Compound  Space group  System  Method  Remark  Hole effective mass (harmonic mean over directions) [mₑ]
Cu3TeS3Cl  R3m  -2.4% (10-10) biaxial strain  PW91  doubtful  0.981
SnSiO4  P21  -  DFT-PBEsol  doubtful  4.455
beta-Zn2V2O7  -  P = 3 GPa  DFT (LDA)  doubtful  2.130
SrHfO3  P63/mmc  -  RPBE  -  1.614